Calculated properties

Ba4 Bi4 Ge1 Sn1 [Cm] | r²SCAN | mean Ge–neighbor distance (3 nearest neighbors) 2.859 Å | mean Sn–neighbor distance (3 nearest neighbors) 2.975 Å
Cu4 Ge1 Si3 Y3 [Imm2] | r²SCAN | mean Ge–neighbor distance (3 nearest neighbors) 2.501 Å